First-principles data

Task: estimate the rev-vdW-DF2 result for the elementary step AlH₃Cl* + TaCl₄* → TaHCl₄* + AlH₂Cl* on Al-terminated Al₃Ta(110) (remark: a lower path, on which other bonds change too, may exist).
Answer: stretched Al-H bond length in the TS geometry (bond breaking) 2.56 angstrom, H-Ta bond length in the transition state (forming bond) 2.74 angstrom, magnitude of the TS imaginary frequency with the slab atoms held fixed 375 cm-1, net atomic Bader charges summed over the adsorbate in the transition state -2.79 e and zero-point energy correction to the forward activation energy -0.02 eV

Q: What does rev-vdW-DF2 give for AlH₃Cl* → AlH₂Cl* + H* on Ru(0001)?
A: The stretched Al-H bond length in the TS geometry (bond breaking) is 2.49 angstrom, the magnitude of the TS imaginary frequency with the slab atoms held fixed is 438 cm-1, the net atomic Bader charges summed over the adsorbate in the transition state is 0.35 e and the zero-point energy correction to the forward activation energy is -0.06 eV.

Task: estimate the rev-vdW-DF2 result for the reaction AlH3(N(CH3)3)* → AlH2(N(CH3)3)* + H* on Al/Ni-terminated NiAl(110) precovered with 1.2 acac per nm² (1.64 nm² cell, acac: acetylacetonate).
Answer: stretched Al-H bond length in the TS geometry (bond breaking) 2.43 angstrom, magnitude of the TS imaginary frequency with the slab atoms held fixed 372 cm-1, net atomic Bader charges summed over the adsorbate in the transition state 0.38 e and zero-point energy correction to the forward activation energy -0.05 eV

Q: What does rev-vdW-DF2 give for the surface reaction AlH₂(CH₂CHCH₂)_ads → AlH(CH₂CHCH₂)_ads + H_ads on RhAl(110), Al/Rh termination?
A: The stretched Al-H bond length in the TS geometry (bond breaking) is 2.46 angstrom, the magnitude of the TS imaginary frequency with the slab atoms held fixed is 284 cm-1, the net atomic Bader charges summed over the adsorbate in the transition state is 0.68 e and the zero-point energy correction to the forward activation energy is -0.03 eV.

Task: estimate the rev-vdW-DF2 result for the reaction AlH3(N(CH3)3)* → AlH2(N(CH3)3)* + H* on Al-terminated θ-CuAl2(001) precovered with 21.9 Cu per nm² (1.46 nm² cell) (remark: the layer has a lower arrangement that the search missed; the barrier may be far too high, as the path may not begin at the reactant's lowest pose; the surface itself rearranges; counts from the reactant's rearranged layer; the top may be too high, as its layer is in a higher form than the reactant's; the layer is metastable).
Answer: stretched Al-H bond length in the TS geometry (bond breaking) 2.00 angstrom, magnitude of the TS imaginary frequency with the slab atoms held fixed 160 cm-1, net atomic Bader charges summed over the adsorbate in the transition state 0.51 e and zero-point energy correction to the forward activation energy -0.07 eV

Task: estimate the rev-vdW-DF2 result for scission of AlH(CH₃)₂Cl* into Al(CH₃)₂Cl* and H* on γ-TiAl(110) terminated by Al (remark: the saddle has no imaginary mode on a rigid slab).
Answer: stretched Al-H bond length in the TS geometry (bond breaking) 2.06 angstrom, net atomic Bader charges summed over the adsorbate in the transition state -1.69 e and zero-point energy correction to the forward activation energy 0.00 eV

Task: estimate the rev-vdW-DF2 result for the reaction AlHBr* → AlBr* + H* on Mo(110).
Answer: stretched Al-H bond length in the TS geometry (bond breaking) 2.19 angstrom, magnitude of the TS imaginary frequency with the slab atoms held fixed 460 cm-1, net atomic Bader charges summed over the adsorbate in the transition state 0.00 e and zero-point energy correction to the forward activation energy -0.04 eV

Task: estimate the rev-vdW-DF2 result for the reaction AlH2(Cp)* → AlH(Cp)* + H* on Al-terminated Al3Ti(110).
Answer: stretched Al-H bond length in the TS geometry (bond breaking) 3.08 angstrom, magnitude of the TS imaginary frequency with the slab atoms held fixed 472 cm-1, net atomic Bader charges summed over the adsorbate in the transition state -1.45 e and zero-point energy correction to the forward activation energy -0.08 eV